Computed values

Within strained cells' levels (r2SCAN, without spin-orbit coupling), Li6MgO4 (No. 137) (temperature: 300, bands: hse06, carriers: holes, doping: 19) is found to have a hole deformation potential of 2.9 eV.
HfNF (No. 129) was studied in HSE06 hybrid DFT, where its volume equals 12 A^3/atom.
NiSi2P3 (No. 9) was studied in r2SCAN meta-GGA, where its volumetric mass density equals 3.35 g/cm³, its E_coh equals 4.32 eV/atom and its electronic DOS g(EF) equals 0.386 per eV per atom.
wurtzite-derived Mg2SbN3 (Cmc21) was studied in r2SCAN+rVV10, where its volumetric mass density equals 4.39 g/cm³, its energy relative to competing phases equals 29 meV atom⁻¹ and its E_coh equals 4.02 eV/atom.
Cs2TeSe4 (No. 63) was studied in G0W0 with spin-orbit coupling, where its computed energy gap equals 2.0 eV.
NaPt2S3 (No. 166) was studied in HSE06 with spin-orbit coupling, where its computed energy gap equals 1.8 eV.
thallium metavanadate (TlVO3) (No. 57) (element: O) was studied in r2SCAN meta-GGA, where its average screening contribution to the O 1s shift equals 1.08 eV.
Zn4P2Se (No. 119) (gap: HSE06, wavelength: 589, thickness: 500) was studied in r2SCAN with independent particles and HSE06's gap, at long wavelengths, where its independent-particle refractive index in the long-wavelength limit equals 3.06 and its Δn(ω→0) in the IPA equals 0.052.
Within DFT (PBEsol), Nb2CN (P-6m2) is found to have a ΔHf of -0.8 eV/atom.
rubidium tetraperoxotantalate (Rb3Ta(O2)4) (No. 121) was studied in r2SCAN meta-GGA, where its ΔHf equals -1.6 eV/atom.
Within r2SCAN meta-GGA, CaFeN (No. 131) is found to have a maximum on-site magnetic moment of 2.24 Bohr magnetons, a magnetization of 0.00 T, an absolute value of the spin polarization at EF of 0.0 % and a min(E_non-FM) − EFM of -386.9 meV per magnetic atom.
Within r2SCAN+rVV10, ICl (Aem2) is found to have a magnetic moment of 0.0 μB/atom.
Within rev-vdW-DF2, PbThI6 (No. 146) is found to have an energy relative to competing phases of 11 meV atom⁻¹.
RbMgBi (P4/nmm) was studied in r2SCAN+rVV10, where its lattice thermal conductivity along the least conductive direction at 300 K (BTE, r2SCAN) equals 1.40 W/m·K, its r2SCAN BTE coherent share of κ_lat at 300 K equals 2 %, its ⟨Γ/ω⟩ (phonon BTE, r2SCAN, 300 K) equals 1.1 %, its ratio of maximum to minimum directional lattice thermal conductivity at 300 K from the Boltzmann transport equation with the r2SCAN functional equals 3.02, its isotopically pure average lattice thermal conductivity at 300 K (r2SCAN, BTE) equals 3.36 W/m·K and its four-phonon scattering fraction for heat-carrying modes at 300 K from the Boltzmann transport equation with r2SCAN equals 18 %.
Within r2SCAN+rVV10, CsPdTlAs2 (No. 63) is found to have a computed energy gap of 0.6 eV.
Ga3TaSi2N4 (No. 187) was studied in r2SCAN+rVV10, where its ΔHf equals -0.8 eV/atom.
AgHg2PBr2 (No. 122) was studied in r2SCAN+D4, where its DOS effective mass of electrons mde equals 0.21 m₀, its smallest splitting between the lowest and next conduction bands near the conduction band minimum equals 2.28 eV, its minimum directional electron effective mass equals 0.20 m₀, its electron effective mass in the heaviest direction equals 0.25 m₀, its splitting between the lowest and next conduction bands at the conduction band minimum equals 2.47 eV and its m*_DOS,h equals 1.13 m₀.
NaCu4S4 (P-3m1) was studied in r2SCAN+rVV10, where its volumetric mass density equals 4.55 g/cm³, its energy relative to competing phases equals 7 meV atom⁻¹, its E_coh equals 3.80 eV/atom and its electronic DOS g(EF) equals 0.25 per eV per atom.
Within r2SCAN+rVV10, Ru2GaAl3 (P4mm) is found to have a ΔHf of -0.7 eV/atom.
Within r2SCAN+rVV10, HgPtS2 (No. 88) is found to have a volume of 20 A^3/atom.
CrP2 (Pnnm) was studied in r2SCAN meta-GGA, where its maximum on-site magnetic moment equals 2.21 Bohr magnetons, its magnetization equals 0.00 T and its min(E_non-FM) − EFM equals -131 meV per magnetic atom.
Within r2SCAN meta-GGA, Li2SnS2 (No. 164) is found to have a computed minimum direct band gap of 1.68 eV.
Within DFT (PBE), LaTc2Si2 (No. 139) is found to have a volume of 18 A^3/atom.
Within HSE06 hybrid DFT, Tl2VO2F3 (No. 8) is found to have a computed energy gap of 3.6 eV.